- Sc2As (P4/nmm): TPSS R at 589 nm 39.15 %, real part of the complex refractive index at 589 nm 2.959, extinction coefficient κ (λ = 589 nm) 1.944, real part of the complex refractive index at 193 nm 1.645, extinction coefficient κ (λ = 193 nm) 2.186
- Ir2PdGa3 (P4/mmm), (110) surface plane, slab thickness = 8.2 Å: HSE (remark: doubtful: it includes the strain energy of another functional's geometry) surface energy per unit area 1.58 J m-2
- Cu2ZnGeTe4 (I-42m), Ca substituting for Cu, 1 in 10: r²SCAN (remark: doubtful) substitution energy E_sub -1.82 eV
- B3N2As (R32): PET-OMat-S+D3(BJ) (machine-learned potential) stiffness matrix element C44 2.87 GPa, isotropic Poisson ratio (VRH) 0.227
- LaAu9Bi2 (C2/m): r²SCAN+D3(BJ) N(E) within ~0.4 eV of EF 0.409 states/eV per atom
- Ag5CuSn2 (Fmm2), neutral silver vacancy (VAg) (site 2 of 5), 32-atom host supercell: AM05 N(E) within ~0.4 eV of EF 0.289 states/eV per atom
- Sr2Cu (I4/mcm), manganese on the copper site (MnCu), on 1 of 8 sublattice sites: r²SCAN N(E) within ~0.4 eV of EF 0.802 states/eV per atom, spin polarization near EF -4.26 %, net μ_spin per cell 4.86 Bohr magnetons, largest atomic spin magnetic moment 4.383 Bohr magnetons
- Zr3AlS (Cmcm), hafnium on the zirconium site (HfZr) (15-fold site), on 1 of 18 sublattice sites: GGA-PBEsol substitution energy E_sub 0.23 eV
- Fe2Co3 (R-3m): r²SCAN N(E) within ~0.2 eV of EF 0.517 states/eV per atom, spin polarization near EF -51.89 %, largest atomic spin magnetic moment 2.989 Bohr magnetons, orbital moment of the most magnetic element 0.052 Bohr magnetons
- Ca2CuO3 (Immm), hydrogen on the oxygen site (HO) (next to 1 Cu), doped with 16.7% hydrogen: r²SCAN a 3.222 Å, b lattice parameter 3.763 Å, cell parameter along the c axis 12.42 Å, mean distance between the dopant and the closest atom 2.121 Å, relative variation of the volume per atom 1.282 %
- BeCd2SeTe2 (I-4m2), (100) surface, 4.2 Å film: rev-vdW-DF2 (remark: doubtful: it includes the strain energy of another functional's geometry) surface energy per unit area 0.35 J m-2
- Sc3CuZn3Si2 (P31m), gallium on the silicon site (GaSi), on 1 of 6 sublattice sites: r²SCAN substitution energy E_sub 0.28 eV